DFT results

## the gas-phase dissociation SiH2(NMe2)2 → SiH(NMe2)2 + H
B2GP-PLYP-D3(BJ)//ωB97X-D3(BJ) results
remark: not checked against measurements
ΔE_diss(0 K): 3.84 eV

## the gas-phase dissociation ZrCl2(OH) → ZrCl(OH) + Cl
PBE0-D3(BJ)//ωB97X-D3(BJ) results
remark: not checked against measurements; a ground state's spin is unsure
ΔE_diss(0 K): 5.30 eV